Calculated properties

Task: estimate the SevenNet-l3i5 (machine-learned potential) result for Mg2SnGeO4 in Pm (remark: doubtful: the cell and its end members may not have kept one structure).
Answer: enthalpy of mixing ΔH_mix from the P21/m end members MgSnO2 and MgGeO2 9.112 meV/atom